First-principles data

With r2SCAN meta-GGA, we obtain for BeGeN2 in I-42d (-0.8% biaxial strain in the (100) plane) (remark: without LO-TO splitting) a maximum zone-center phonon frequency (no LO-TO splitting) of 788 cm⁻¹. With r2SCAN meta-GGA, we obtain for CsCdBiCl6 in P312 (using the TlCdBiCl6 cell parameters) (remark: without LO-TO splitting) a maximum zone-center phonon frequency (no LO-TO splitting) of 263 cm⁻¹. Calculations on RbInTe2 in I4/mcm with r2SCAN meta-GGA (remark: without LO-TO splitting) yield a maximum zone-center phonon frequency (no LO-TO splitting) of 185 cm⁻¹. Calculations on Zr2CAs in P6_3/mmc with DFT (PBEsol) (remark: without LO-TO splitting) yield a maximum zone-center phonon frequency (no LO-TO splitting) of 511 cm⁻¹.